Calculations on tetragonal BaSrCl<sub>4</sub>(101) (P4/mmm) (12.3 Å slab) with HSE06@PBE yield an electron affinity χ of 1.6 eV.
Calculations on the (111) surface of antifluorite Mg2Sn (Fm-3m) (15.7 Å film) with DFT-LDA yield an electron affinity χ of 3.4 eV.
Calculations on In2Ga2AlAs2P3 (Cm) with SevenNet-l3i5 (machine-learned potential) yield a formation energy of -0.4 eV atom⁻¹.
Calculations on Sn2SiGeO8 (Imm2) with PBE+D3(BJ) yield a computed band-gap energy of 1.2 eV.
With r2SCAN meta-GGA, we obtain for CrB-type tantalum monoboride(001) (7.9 Å slab) a computed band-gap energy of 0.0 eV. In the lab, bulk TaB (Cmcm) shows a band gap of 0 eV (a metal, no gap).
With PBE+D3(BJ), we obtain for As replacing Se (AsSe) in rhombohedral BiSbSeTe<sub>2</sub> (R3m) (14.3% As-doped) a computed E<sub>LUMO</sub> − E<sub>HOMO</sub> of 0.000 eV.
With GGA-PBEsol, we obtain for orthorhombic TaW<sub>3</sub>Mo (Fmm2) (remark: without LO-TO splitting) an ω<sub>max</sub>(Γ) of 237 1/cm.
With SevenNet-0 (machine-learned potential), we obtain for FeCo2Pd3 (Cm) (remark: doubtful: it relaxed to a cell whose proportions differ from the given one's by over 8%) a formation energy of 0.0 eV atom⁻¹.
With GGA-PBEsol, we obtain for tetragonal Pb<sub>5</sub>SSe<sub>4</sub>(110) (I4/mmm) (9.1 Å slab) an electron affinity χ of 3.8 eV.
Calculations on Br replacing S (BrS) in cubic Pt<sub>3</sub>Bi<sub>2</sub>S<sub>2</sub> (I2<sub>1</sub>3) (1 of 8 replaced) with PET-OMAD-S (machine-learned potential) yield an energy of substitution of 0.8 eV.
Calculations on a sheet of PbSn3O4 (P4mm) (1 layer) with HSE06@PBE (remark: doubtful) yield an IP of 5.4 eV.
Calculations on trigonal Tl<sub>4</sub>Al<sub>4</sub>P<sub>4</sub>SbAs<sub>3</sub> (P3m1) with GGA-PBEsol yield a volume per atom of 26 Å³ per atom.
With GGA-PBEsol, we obtain for Bi replacing Ge (BiGe) in orthorhombic GeSnO<sub>4</sub> (Cmmm) (1 of 4 replaced) an energy of substitution of 2.9 eV.
Calculations on FeB-type zirconium monosilicide(001) (5.3 Å slab) with GGA-PBEsol yield an average DOS within approximately ±0.2 eV of the Fermi level of 1.029 states/eV per atom.
With PET-OMAD-S+D3(BJ) (machine-learned potential), we obtain for Cd3SeS2 (Imm2) a maximum phonon frequency at Γ (simulation cell) of 296.1 1/cm and an excess enthalpy over a mechanical mixture of F-43m CdSe and F-43m CdS of 2.331 meV/atom.
With PET-OMat-S (machine-learned potential), we obtain for orthorhombic FeCo<sub>3</sub>B<sub>2</sub>(110) (Fmm2) (7.3 Å slab) a surface energy γ of 2.6 J/m².
Calculations on the (100) surface of ZrTiO4 (P21) (14.5 Å film) with DFT-LDA yield an average distance from each atom to its closest neighbor of 1.944 angstrom, an extent of the slab's atomic coordinates along the surface normal of 13.85 angstrom and a minimum atomic pair distance r<sub>min</sub> of 1.774 angstrom.
Calculations on TiGeO4 (I41md) with GGA-PBE yield a maximum phonon frequency at Γ (simulation cell) of 780.8 1/cm.
Calculations on orthorhombic Ta<sub>2</sub>NbCN<sub>2</sub>(010) (Amm2) (9.2 Å slab) with GGA-PBEsol yield an average DOS within approximately ±0.2 eV of the Fermi level of 0.502 states/eV per atom.
With HSE06@PBE, we obtain for the (11-20) surface of NaTaN2 (R-3m) (4.7 Å film) a computed E<sub>g</sub>^dir of 1.727 eV.
Calculations on monoclinic Pt<sub>3</sub>Au<sub>2</sub>Cu(100) (C2/m) (17.0 Å slab) with GGA-PBE yield a computed band-gap energy of 0.0 eV.
Calculations on a 2D slab of Cd<sub>2</sub>HgCl<sub>6</sub> with DFT-LDA yield an IP of 7.9 eV.
With PET-OMat-S (machine-learned potential), we obtain for cubic Cs<sub>2</sub>PbGeI<sub>6</sub> (Fm-3m) a formation energy of -1.0 eV atom⁻¹.
With SCAN, we obtain for monoclinic ZrTaNb<sub>4</sub>N<sub>6</sub> (Cm) (remark: doubtful: it includes the strain energy of another functional's geometry) a formation energy of -1.4 eV atom⁻¹.